First-principles data

| Crystal | Symmetry | Method | Remark | Bulk/shear modulus ratio | Speed of longitudinal sound waves [km s⁻¹] | Transverse sound velocity [km s⁻¹] | Average elastic wave velocity v_m [km s⁻¹] | Debye temperature [K] | Amorphous limit of the lattice thermal conductivity [W m⁻¹ K⁻¹] |
|---|---|---|---|---|---|---|---|---|---|
| AgZnAl14 | #38 | DFT (r2SCAN) | metallic, and in good metals electrons carry most of the heat | 2.63 | 6.22 | 3.12 | 3.50 | 414 | 1.1 |
| ZrFeIrAl | #216 | DFT (r2SCAN) | - | 1.75 | 5.93 | 3.38 | 3.75 | 455 | 1.2 |
| Ba6Ni5O15 | #155 | r2SCAN+U | - | 2.13 | 5.35 | 2.87 | 3.21 | 396 | 1.1 |
| ScPdPtGa | #216 | DFT (r2SCAN) | metallic, and in good metals electrons carry most of the heat | 5.74 | 4.20 | 1.58 | 1.79 | 212 | 0.65 |
| ZrTeSe | P63mc | r2SCAN+rVV10 | - | 1.87 | 2.95 | 1.65 | 1.84 | 178 | 0.37 |
| SrLa5Ag6 | #65 | DFT (r2SCAN) | metallic, and in good metals electrons carry most of the heat | 2.72 | 3.27 | 1.62 | 1.82 | 179 | 0.39 |
| La2NbPt3Si4 | #115 | DFT (r2SCAN) | metallic, and in good metals electrons carry most of the heat | 2.39 | 4.89 | 2.53 | 2.83 | 317 | 0.78 |
| Ta4Cr | #87 | DFT (r2SCAN) | metallic, and in good metals electrons carry most of the heat | 3.59 | 4.33 | 1.95 | 2.20 | 256 | 0.70 |
| MgIr2Cu | #12 | DFT (r2SCAN) | metallic, and in good metals electrons carry most of the heat | 2.61 | 4.63 | 2.33 | 2.62 | 323 | 0.89 |
| Sc5Sb4As | #139 | DFT (r2SCAN) | metallic, and in good metals electrons carry most of the heat | 1.68 | 4.95 | 2.85 | 3.16 | 324 | 0.70 |
| RbSnS4 | #14 | r2SCAN+rVV10 | - | 1.89 | 3.42 | 1.90 | 2.12 | 208 | 0.44 |
| Ba3Mo2O6N2 | R-3m | DFT (r2SCAN) | - | 2.40 | 4.64 | 2.40 | 2.69 | 311 | 0.79 |